First-principles data

α-YSF (space group P4/nmm)
functional: r²SCAN
percent change in lattice parameter a per 1% change in volume: 0.32
percentage change in lattice constant c for a volume change of 1%: 0.37

Ga₂TeS₂ (space group I4₁md, No. 109)
functional: r2SCAN+rVV10
percent change in lattice parameter a per 1% change in volume: 0.32
percentage change in lattice constant c for a volume change of 1%: 0.36

BaMn(CO₃)F₂ (space group P6₃/m, No. 176)
functional: r2SCAN+U
percent change in lattice parameter a per 1% change in volume: 0.22
percentage change in lattice constant c for a volume change of 1%: 0.56

SmCOB (Ca₄SmO(BO₃)₃) (space group Cm, No. 8)
functional: r²SCAN
percent change in lattice parameter a per 1% change in volume: 0.32
Δb/b (%) per 1% ΔV/V: 0.34
percentage change in lattice constant c for a volume change of 1%: 0.35